Computed values

r²SCAN+rVV10 gives 1L-SnSe2 on a Nb2CS2 electrode an unrelaxed work of adhesion of 0.266 J m⁻², an interlayer distance of 3.33 Å, a contact work function of 5.80 eV and an E_vac(with sheet) − E_vac(without sheet) of -0.123 eV.